{"formula": "Pd atom dissolved interstitially in amorphous HfO2", "case": "net charge -1, mean of per-cell minimum-energy sites", "xc": "r2SCAN", "remark": "this method missed its lab check; a learned potential made the glass; an electronic state is unsure", "distance from Pd to its nearest atom [Å]": 2.25}